Simulation summary

amorphous SiO2 with 4.1 OH/nm², reaction O-[C3H9Si]* + CoCp2 → O-Co(C5H5)* + [C3H9Si]C5H5 (CoCp2 = bis(cyclopentadienyl)cobalt) at a full inhibitor layer of (dimethylamino)trimethylsilane (bound by SiMe3(NMe2) + H* → SiC3H9* + C2H7N; 2.8 per nm²), at a gas pressure of 10 Pa, in a 1.45 nm² simulation cell
functional: transition-state theory on optB88-vdW//r2SCAN+rVV10
remark: not checked against measurements; from a constrained structure, not a true saddle; one patch of a glass that a learned potential made; the slab has a lower form; with estimated vibrations
log10 of the surface reaction rate constant relative to the adsorbed state, k in s⁻¹, T = 250 °C: -22.0